First-principles data

Compound; Case; Method; Remark; Result
low-quartz SiO2 (0001) surface capped with F at 9.7 atoms per nm²; "etch step (*O)SiF3 + HF(g) + HF(g) → *OH + HF(g) + SiF4(g) (HF breaking the last Si-O back bond, with a second HF as the proton's relay; once the site has reacted with 1 HF), cell area 1.44 nm²"; RPBE//r2SCAN+rVV10; "r2SCAN+rVV10 missed its lab check on barriers; a higher saddle may lie on the way; the saddle covers only a later part of the step"; ΔE_TS vs. isolated reactants 1.90 eV
amorphous Si3N4, surface groups: 4.3 NH2/nm² + 4.3 NH/nm²; "reaction N-H* + MoCl5 → N-MoCl4* + HCl at a full inhibitor layer of butanoic acid (bound by nPrCOOH + NH2* → C4H7O2* + NH3; 4.3 per nm²), less one molecule per cell,, surface cell area 1.16 nm²"; HSE06-D3(BJ)//r2SCAN+rVV10; "not checked against measurements; from a constrained structure, not a true saddle; its edge-sharing tetrahedra may be unusually reactive; one patch of a glass that a learned potential made; the slab has a lower form; the true top may be higher"; "saddle-point energy relative to the isolated reactants 0.17 eV; transition-state energy relative to the adsorbed state 1.16 eV; TS energy on the inhibited surface relative to that on the uninhibited surface, each at its best site 1.44 eV"